First-principles data

With r2SCAN meta-GGA, we obtain for Ta2RhSi2 [C2/m] an electrons per atom (filled shells, Ta 5d) of 4.1, a band centre from the Fermi level (filled shells, Ta 5d) of -2.84 eV, an electrons per atom (filled shells, Rh 4d) of 8.4, a band centre from the Fermi level (filled shells, Rh 4d) of -3.75 eV, an electrons per atom (filled shells, Si 3p) of 2.9 and a band centre from the Fermi level (filled shells, Si 3p) of -4.59 eV. Calculations on Rh2CrGa [Fm-3m, #225] with r2SCAN meta-GGA yield a net magnetic moment of 0.00 μB/atom. With r2SCAN shifted to the HSE06 gap, we obtain for Cs2CeF6 [P-3m1, #164] an onset of direct absorption at 1 per μm of 5.76 eV, a computed onset above band gap of 0.30 eV, an onset of direct absorption at 10 per μm of 6.01 eV, a direct absorption at 589 nm of 0.00 per μm and an efficiency of an ideal solar cell 0.5 μm thick by direct absorption of 0.0 %. Calculations on Sc2VO4(AsO4) [I-4m2, #119] with r2SCAN meta-GGA yield a shear modulus of 63.9 GPa, a Young's modulus of 170 GPa, a Poisson ratio of 0.33, a density of 4.09 g/cm³, a hydrostatic bulk modulus of 161 GPa and a universal anisotropy index of 0.85. Calculations on MgAg12Zn6 [R-3] with r2SCAN meta-GGA yield a states at the Fermi level of 0.26 per eV per atom. With r2SCAN meta-GGA, we obtain for YHfIn6 [P4/mmm, #123] a resistivity times mean free path along worst axis of 17.6 ×10⁻¹⁶ Ω m². With r2SCAN meta-GGA, we obtain for Hf2Cu7 [C2/m, #12] an interband ε2 (0.5 eV) of 86, an interband ε2 (0.75 eV) of 51, an interband ε2 (1 eV) of 39, an interband ε2 (1.25 eV) of 38, an interband ε2 (1.5 eV) of 33 and an interband ε2 (2 eV) of 19. Calculations on Ta4GeSi [P4/mcc] with r2SCAN meta-GGA yield a bulk modulus of 221 GPa. Calculations on Mg2PdAg [Fm-3m, #225] with r2SCAN meta-GGA yield a mean Bader basin volume (Mg) of 5.9 Å³, a mean Bader basin volume (Pd) of 28.9 Å³ and a mean Bader basin volume (Ag) of 26.6 Å³. Calculations on Ti3FePd2Al3 [P-62m, #189] with r2SCAN meta-GGA yield an elastic constant (C11) of 246 GPa, an elastic constant (C12) of 114 GPa, an elastic constant (C13) of 85.3 GPa, an elastic constant (C33) of 216 GPa and an elastic constant (C44) of 58.5 GPa. Calculations on AgMgCrF6 [P-31c, #163] with r2SCAN+U yield a magnetisation of 0.29 T. Calculations on Sc2CuAu [Fm-3m, #225] with r2SCAN meta-GGA yield a reflectance (450 nm) of 29 %, a reflectance (550 nm) of 26 %, a reflectance (633 nm) of 50 % and a reflectance (650 nm) of 52 %.